Calculated properties

Compound & System & Method & Remark & Adsorption energy, defined as E(adsorbate/surface) − E(surface) − E(free adsorbate) [eV] \\
\hline
HBr on α-quartz SiO2(0001) with 9.7 geminal silanols per nm² & intact molecule, surface coverage 0.70 nm^-2 & RPA@PBEsol//r²SCAN+rVV10 & not checked against measurements & -0.16 \\